With PBEsol+DMFT, we obtain for InFe6Sb in P4/mmm a largest lasting moment of a d shell in the paramagnet of 1.926 μB and a largest instantaneous moment of a d shell of 2.387 μB. With PBEsol+DMFT, we obtain for TaNiF6 in P4/mmm (P4/mmm site ordering, fraction of unlike pairs = 33%) a largest lasting moment of a d shell in the paramagnet of 1.931 μB and a largest instantaneous moment of a d shell of 1.949 μB. With PBEsol+DMFT, we obtain for layered perovskite MoSr2O4 in I4/mmm ([110], [001] shear strain component = +2.4%) a largest lasting moment of a d shell in the paramagnet of 0.847 μB, a largest instantaneous moment of a d shell of 1.847 μB and a mass enhancement of the quasiparticles of 2.013. Calculations on NiCoCr4B4 in Pmmm ((100) biaxial strain, ε = +2%) with PBEsol+DMFT yield a largest lasting moment of a d shell in the paramagnet of 0.258 μB, a largest instantaneous moment of a d shell of 1.954 μB and a mass enhancement of the quasiparticles of 1.336.